| Crystal | Symmetry | System | Theory | Remark | Result |
|---|---|---|---|---|---|
| ZrV4N5 | R-3m | - | DFT-PBE | - | mean density of states in a window of roughly ±0.2 eV centred on E_F 0.705 states/eV per atom |
| ZrNbO4 | P4/mmm | +2.25% shear strain between [110] and [001] | DFT-PBEsol | - | mean density of states in a window of roughly ±0.2 eV centred on E_F 0.718 states/eV per atom; E_strained − E_unstrained 1.039 meV atom⁻¹; σ_shear 1.423 GPa |
| titanium tungsten nickel silicide (Ti2WNiSi4) | #6 | +1.2% (001) biaxial strain | DFT-PBEsol | - | mean density of states in a window of roughly ±0.2 eV centred on E_F 0.509 states/eV per atom; E_strained − E_unstrained 3.201 meV atom⁻¹; average in-plane stress (σ_xx + σ_yy)/2 (tensile > 0) 3.033 GPa |
| AgSbTeSe | #160 | - | DFT (LDA) | doubtful | mean density of states in a window of roughly ±0.2 eV centred on E_F 0.164 states/eV per atom |
| HfSiP2I2 | #6 | P = 0.5 GPa | DFT (LDA) | - | mean density of states in a window of roughly ±0.2 eV centred on E_F 0.148 states/eV per atom |
| zirconium tin telluride (ZrSnTe4) | #164 | - | r²SCAN+D3(BJ) | - | mean density of states in a window of roughly ±0.2 eV centred on E_F 0.243 states/eV per atom |
| intermetallic Li2CuBi | #225 | P = 8 GPa | DFT-PBEsol | - | mean density of states in a window of roughly ±0.2 eV centred on E_F 0.298 states/eV per atom; mean Fermi speed 8.035 10⁵ m/s |
| lead hafnium tantalum oxide (Pb2HfTaO6) | #123 | - | DFT-PBEsol | - | mean density of states in a window of roughly ±0.2 eV centred on E_F 0.358 states/eV per atom |
| theta-CuGa2 | - | +1.5% (001) biaxial strain | DFT-PBEsol | - | mean density of states in a window of roughly ±0.2 eV centred on E_F 0.268 states/eV per atom; mean Fermi speed 10.68 10⁵ m/s; average in-plane stress (σ_xx + σ_yy)/2 (tensile > 0) 2.020 GPa |
| tin lead silicide (Sn3Pb3Si2) | #25 | - | DFT (LDA) | - | mean density of states in a window of roughly ±0.2 eV centred on E_F 0.191 states/eV per atom |
| RuFe | Cm | +1% biaxial strain in the (001) plane, other dimensions held | DFT-PBEsol | doubtful | mean density of states in a window of roughly ±0.2 eV centred on E_F 1.470 states/eV per atom; E_strained − E_unstrained 5.508 meV atom⁻¹; average in-plane stress (σ_xx + σ_yy)/2 (tensile > 0) 7.269 GPa |
| HfTi3C3N | R3m | -1% biaxial strain in the (0001) plane | DFT (LDA) | - | mean density of states in a window of roughly ±0.2 eV centred on E_F 0.182 states/eV per atom |
| SiC | Cm | -0.8% uniaxial strain along [010] | DFT-PBE | - | mean density of states in a window of roughly ±0.2 eV centred on E_F 0.205 states/eV per atom; E_strained − E_unstrained 0.564 meV atom⁻¹; tension-positive uniaxial stress -2.078 GPa |
| MnFeSeTe | #25 | - | DFT (LDA) | - | mean density of states in a window of roughly ±0.2 eV centred on E_F 0.692 states/eV per atom; mean Fermi speed 2.969 10⁵ m/s; spin polarization near the Fermi level 7.49 %; highest spin moment of any atom 1.924 μB |
| Ca2ZrFeO6 | Fm-3m | - | DFT (r2SCAN) | - | mean density of states in a window of roughly ±0.2 eV centred on E_F 0.360 states/eV per atom; spin polarization near the Fermi level -100 %; highest spin moment of any atom 1.760 μB |
| SiSCl2 | #12 | fixed SiSBr2 cell | DFT (r2SCAN) | doubtful | mean density of states in a window of roughly ±0.2 eV centred on E_F 0.285 states/eV per atom |